Formula & Symmetry & Method & Refractive index at long wavelengths & Electronic permittivity & Refractive index at 589 nm & Birefringence at long wavelengths & Birefringence at 589 nm & Onset of direct absorption at 1 per μm [eV] \\
\hline
Cs1 O8 Ru1 V2 & C2/m & r²SCAN shifted to the HSE06 gap & 2.16 & 4.66 & 2.42 & 0.150 & 0.442 & 2.22 \\
yellow-phase rubidium tin iodide & Pnma & r²SCAN+rVV10 shifted to the HSE06 gap & 2.31 & 5.33 & 2.51 & 0.082 & 0.098 & 2.71 \\